Computed values

When the gas-phase dissociative ionization e⁻ + Nb(NtBu)Br → Nb(NtBu)⁺ + Br + 2 e⁻ is calculated with r2SCAN-D4//ωB97X-D3(BJ) (remark: not checked against measurements), the thermochemical threshold energy at 0 K is 10.60 eV.

When the WBr⁺ + O + 2e⁻ channel in electron ionization of gaseous WOBr is calculated with ωB97M-V//ωB97X-D3(BJ) (remark: not checked against measurements), the thermochemical threshold energy at 0 K is 15.24 eV.

We ran r2SCAN-D4//ωB97X-D3(BJ) on the gas-phase dissociative ionization e⁻ + CF2I → CFI + F⁺ + 2 e⁻ (remark: not checked against measurements) and found that its thermochemical threshold energy at 0 K is 21.88 eV.

We ran B2GP-PLYP-D3(BJ)//ωB97X-D3(BJ) on the ionizing electron–RuCl2(CO) collision in the gas phase that yields the RuCl2 cation, a neutral CO fragment and 2 free electrons (remark: not checked against measurements) and found that its thermochemical threshold energy at 0 K is 11.03 eV.

When the gas-phase dissociative ionization e⁻ + SiCl2(NMe3) → SiCl2⁺ + NMe3 + 2 e⁻ is calculated with r2SCAN-D4//ωB97X-D3(BJ) (remark: not checked against measurements), the thermochemical threshold energy at 0 K is 10.51 eV.

When the gas-phase dissociative electron attachment e⁻ + SnMeI3 → SnI3⁻ + CH3 is calculated with PBE0-D3(BJ)//ωB97X-D3(BJ) (remark: not checked against measurements), the thermochemical threshold energy at 0 K is -1.29 eV.

We ran ωB97M-V//ωB97X-D3(BJ) on the gas-phase dissociative electron attachment e⁻ + Cu(acac)(C2H4) → Cu(C2H4)⁻ (as loosely held pieces) + acac (acac: acetylacetonato) (remark: not checked against measurements) and found that its thermochemical threshold energy at 0 K is 3.70 eV.

We ran B2GP-PLYP-D3(BJ)//ωB97X-D3(BJ) on the gas-phase ion-pair formation e⁻ + MoO2(acac)2 → MoO(acac)2⁺ + O⁻ + e⁻ (acac: acetylacetonato) (remark: not checked against measurements) and found that its thermochemical threshold energy at 0 K is 9.75 eV.

When dissociative electron capture by gaseous AlF2(NH2) to give AlF(NH2)⁻ and atomic fluorine is calculated with B2GP-PLYP-D3(BJ)//ωB97X-D3(BJ) (remark: not checked against measurements), the thermochemical threshold energy at 0 K is 5.38 eV.

We ran ωB97M-V//ωB97X-D3(BJ) on the gas-phase dissociative electron attachment e⁻ + Ru(allyl)I(CO) → Ru(allyl)I⁻ + CO (remark: not checked against measurements; far from the other functionals) and found that its thermochemical threshold energy at 0 K is -0.13 eV.

When the gas-phase dissociative electron attachment e⁻ + GeH2(OMe)2 → GeH2(OMe) + OCH3⁻ is calculated with CCSD(T)//ωB97X-D3(BJ) (remark: not checked against measurements), the thermochemical threshold energy at 0 K is 2.47 eV.

When the gas-phase dissociative electron attachment e⁻ + TeMe(SiH3) → Te(SiH3)⁻ + CH3 is calculated with ωB97M-V//ωB97X-D3(BJ) (remark: not checked against measurements), the thermochemical threshold energy at 0 K is -0.16 eV.